Simulation summary

* TbYAg2Se4 (space group Cmm2, orthorhombic): r2SCAN density of states effective mass for electrons 0.40 m_0, 300 K effective density of conduction-band states NC 6.3e+18 cm⁻³, energy distance from the lowest conduction band to the next 0.25 eV, mh* 0.60 m_0, density of states effective mass of holes 0.58 m_0, valence-band effective DOS at 300 K 1.1e+19 cm⁻³
* KPuBr6 (space group R-3, rhombohedral): r²SCAN+rVV10 density of states effective mass for electrons 26 m_0, 300 K effective density of conduction-band states NC 3.4e+21 cm⁻³, spacing of the two lowest conduction bands in the spin channel of the CBM 0.07 eV, mh* 9.2 m_0, density of states effective mass of holes 9.5 m_0, valence-band effective DOS at 300 K 7.3e+20 cm⁻³
* Cs2Rb3InCl6 (space group C2/m): r²SCAN+rVV10 density of states effective mass for electrons 1.0 m_0, 300 K effective density of conduction-band states NC 2.6e+19 cm⁻³, energy distance from the lowest conduction band to the next 0.48 eV, mh* 9.6 m_0, density of states effective mass of holes 8.6 m_0, valence-band effective DOS at 300 K 6.4e+20 cm⁻³
* K2HgNpS4 (space group P2/m, monoclinic): r²SCAN+rVV10 density of states effective mass for electrons 9.9 m_0, 300 K effective density of conduction-band states NC 7.8e+20 cm⁻³, spacing of the two lowest conduction bands in the spin channel of the CBM 0.01 eV, energy of the opposite-spin conduction band minimum above the CBM 0.67 eV, mh* 0.89 m_0, density of states effective mass of holes 0.84 m_0
* BaSr2Al2P4 (space group C2/m): r²SCAN+rVV10 density of states effective mass for electrons 0.58 m_0, 300 K effective density of conduction-band states NC 1.1e+19 cm⁻³, energy distance from the lowest conduction band to the next 0.82 eV, mh* 0.54 m_0, density of states effective mass of holes 0.99 m_0, valence-band effective DOS at 300 K 2.5e+19 cm⁻³
* Cd2UWO8 (space group Cmmm, orthorhombic): r2SCAN density of states effective mass for electrons 23 m_0, 300 K effective density of conduction-band states NC 2.7e+21 cm⁻³, energy distance from the lowest conduction band to the next 0.30 eV, mh* 1.1 m_0, density of states effective mass of holes 3.9 m_0, valence-band effective DOS at 300 K 1.9e+20 cm⁻³
* RbNbCl6 (space group R-3, rhombohedral): r²SCAN+rVV10 density of states effective mass for electrons 7.3 m_0, 300 K effective density of conduction-band states NC 5e+20 cm⁻³, energy distance from the lowest conduction band to the next 0.05 eV, mh* 5.3 m_0, density of states effective mass of holes 16 m_0, valence-band effective DOS at 300 K 1.6e+21 cm⁻³
* PbCl2-type BaBrCl (space group Pnma): r²SCAN+rVV10 density of states effective mass for electrons 0.87 m_0, 300 K effective density of conduction-band states NC 2e+19 cm⁻³, energy distance from the lowest conduction band to the next 0.31 eV, mh* 2.6 m_0, density of states effective mass of holes 10 m_0, valence-band effective DOS at 300 K 8.2e+20 cm⁻³
* Mn2NbV3(PO4)6 (space group P1, triclinic): r²SCAN+U density of states effective mass for electrons 16 m_0, 300 K effective density of conduction-band states NC 1.7e+21 cm⁻³, spacing of the two lowest conduction bands in the spin channel of the CBM 0.02 eV, mh* 45 m_0, density of states effective mass of holes 13 m_0, valence-band effective DOS at 300 K 1.2e+21 cm⁻³
* WTeO6 (space group R-3, rhombohedral): r2SCAN density of states effective mass for electrons 1.3 m_0, 300 K effective density of conduction-band states NC 3.8e+19 cm⁻³, energy distance from the lowest conduction band to the next 1.25 eV, mh* 3.3 m_0, density of states effective mass of holes 7.6 m_0, valence-band effective DOS at 300 K 5.2e+20 cm⁻³
* RbAg2Cl3 (space group Immm): r²SCAN+rVV10 density of states effective mass for electrons 0.37 m_0, 300 K effective density of conduction-band states NC 5.7e+18 cm⁻³, energy distance from the lowest conduction band to the next 2.49 eV, mh* 1.2 m_0, density of states effective mass of holes 3.8 m_0, valence-band effective DOS at 300 K 1.9e+20 cm⁻³
* ErMoO4Cl (space group C2/m, monoclinic): r2SCAN density of states effective mass for electrons 1.5 m_0, 300 K effective density of conduction-band states NC 4.8e+19 cm⁻³, energy distance from the lowest conduction band to the next 0.34 eV, mh* 1.7 m_0, density of states effective mass of holes 9.4 m_0, valence-band effective DOS at 300 K 7.2e+20 cm⁻³